Calculated properties

We ran band alignment (HSE06, as a correction to r2SCAN+rVV10) on the (11-1) surface of Cd2AsCl2 in P21/c and found that its limiting overpotential available for splitting neutral water on the most stable crystal face at the HSE06 level is 0.13 eV.